Simulation summary

wurtzite CoO(0001) with 5.7 bridging OH per nm², modelling native cobalt oxide, versus amorphous SiO$_2$ with 4.1 OH per nm², initial uptake of bis(ethylbenzene)molybdenum with no inhibitor, at 10 Pa precursor; transition-state theory on HSE06-D3(BJ)//r2SCAN+rVV10 (no better than guessing on published processes) (remark: r2SCAN+rVV10 missed its lab check on sticking probabilities; first steps on ideal surfaces, not a film's selectivity; one patch of a glass that a learned potential made; the limits are for a further step that takes 1 s or no time; the slab has a lower form; this approach missed its lab check on selectivity; uptake on SiO2 is rough; uptake on oxidised Co may be too low); lower limit of log10 of the uptake rate on oxidised Co over that on SiO$_2$ at 150 °C -1.5; lower limit of log10 of the uptake rate on oxidised Co over that on SiO$_2$ at 250 °C -1.1; lower limit of log10 of the uptake rate on oxidised Co over that on SiO$_2$ at 350 °C -0.8; upper end of the estimated range of log10 of the oxidized Co to SiO$_2$ uptake rate ratio at 150 °C 0.9; upper end of the estimated range of log10 of the oxidized Co to SiO$_2$ uptake rate ratio at 250 °C 3.5; upper end of the estimated range of log10 of the oxidized Co to SiO$_2$ uptake rate ratio at 350 °C 5.2